Calculated properties

Crystal  Case  Method  Remark  Result
GeO2  B migration by the interstitial mechanism, α-quartz, charge +3  RPA+ on r²SCAN's orbitals  r2SCAN's barrier changed by +0.32 eV from the smaller supercell to the larger, so it may not be converged in the cell's size; this method missed its lab check  migration energy E$_m$ parallel to [0 0 1] 0.84 eV
hexagonal La$_2$O$_3$  magnesium hopping between interstitial positions, doubly positive  RPA+ on HSE06's orbitals  The lowest form's or the saddle's largest moves, in the smaller cell and then in HSE06, add up to over 0.8 Å, so HSE06's value is less sure; this method missed its lab check  hopping barrier within the (0 0 1) plane 0.75 eV
CsI  Cs migration by the vacancy mechanism, CsCl-type, charge -1  r²SCAN  not checked against measurements  E$_{mig}$ for a single NN jump of 4.62 Å 0.40 eV
monoclinic ZrO$_2$  platinum hopping between interstitial positions, doubly positive  r²SCAN  -  E$_{mig}$ along [1 0 1] 3.71 eV; upper bound to the energy barrier for migration in three dimensions 3.78 eV